[GGA-PBEsol] GaScYN3 (P3m1): ΘD (elastic) = 545.6 K
[DFT-LDA] PtRbO6Br (P312), keeping the RbPtO6I lattice: calculated VBM–CBM gap = 0.89 eV
[r²SCAN+D3(BJ)-ATM] ZrLi2AgNaO4 (Cm): electron band mass = 0.61 m_0
[r²SCAN] cubic cadmium(II) telluride, uniaxial strain ∥ [110]: +1.5% (remark: doubtful): mean electronic dielectric constant ε∞ = 7.546, direction-averaged lattice contribution to the thermal conductivity at 300 K = 6.285 W/(m K), orientation-averaged phonon thermal conductivity at 300 K for isotopically pure material = 6.412 W/(m K), isotropically averaged refractive index n(λ → ∞) = 2.747 [expt.: unstrained CdTe (F-43m): electronic permittivity = 7.2 (optical dielectric constant), thermal conductivity = 6.28 W/(m K); unstrained CdTe (zincblende, F-43m): refractive index = 2.8 (300 K)]
[PBEsol+D3(BJ)] ZnAg2Cl4 (I-4): ΔHf = -0.73 eV/atom
[HISS] SrBaSeTe (R3m): calculated Eg^dir = 3.259 eV
[N12] Sc2Sr3O5Te (P4/mmm): ΔHf = -2.84 eV/atom
[HSE] Cu2MnSiSe4 (I-42m), -0.8% biaxial strain in the (001) plane: calculated VBM–CBM gap = 1.85 eV